| Formula | Symmetry | Case | Method | Remark | Result | experiment |
|---|---|---|---|---|---|---|
| half-Heusler PtMgSb(110) surface | - | - | r2SCAN | - | work function Φ 4.41 eV | - |
| InBaSb | P3m1, trigonal | - | r2SCAN+rVV10 | - | density 5.79 g/cm^3; energy relative to competing phases 65 meV per atom; E_coh 3.41 eV/atom | - |
| CuAlTeSe | Cc | (110) surface | r2SCAN+rVV10 | - | surface formation energy 0.57 J m⁻² | - |
| MnZr5 | Cmmm, orthorhombic | - | r2SCAN | the crystal is unstable | energy released on H2 uptake 2.25 eV per molecule | - |
| Ca4Se3Cl2 | R-3m | - | r2SCAN+rVV10 | - | atomic volume 26.2 A^3/atom | - |
| AlSc2(21-30) surface | P63/mmc, hexagonal | - | r2SCAN | - | work function Φ 3.67 eV | - |
| Bi4Sc5Se | I4/mmm, tetragonal | - | r2SCAN | - | atomic volume 25.9 A^3/atom | - |
| Ni3Ca5 | C2/m, monoclinic | - | r2SCAN | - | atomic volume 26.5 A^3/atom | - |
| PaCF | R-3m, rhombohedral | - | r2SCAN | - | enthalpy of formation -2.02 eV/atom | - |
| TiZr2C2(10-1) surface | C2/m, monoclinic | - | r2SCAN | - | surface formation energy 1.91 J m⁻² | - |
| CuY2KS4 | Cmcm, orthorhombic | - | r2SCAN | - | net magnetic moment μ 0.00 μ_B/atom | - |
| MgFeGaO4 | P4122 | (001) surface | r2SCAN+U | - | surface formation energy 1.56 J m⁻² | - |
| Fe2NdGe2 | I4/mmm, tetragonal | - | r2SCAN+DMFT at 600 K with a fixed double counting, paramagnetic | 4f levels left out; 4f moments left out | DMFT gap in the paramagnetic phase 0.0 eV; largest instantaneous local magnetic moment along one axis from DMFT 2.21 μB; maximum persistent local moment μ_loc (one Cartesian component, paramagnetic DMFT) 1.46 μB | - |
| UMnO4 | Cmmm, orthorhombic | - | HSE06 | - | calculated direct band gap 2.42 eV; density 7.55 g/cm^3; energy relative to competing phases 22 meV per atom | UMnO4 (Imma): density 7.38 g/cm³ (directly measured, about 2% below X-ray density) |
| MgO | - | - | r2SCAN+U | - | calculated direct band gap 5.68 eV | band gap 7.5 eV (rocksalt, direct) |
| NiSrTeO6 | P312, trigonal | - | HSE06 | - | net magnetic moment μ 0.00 μ_B/atom | - |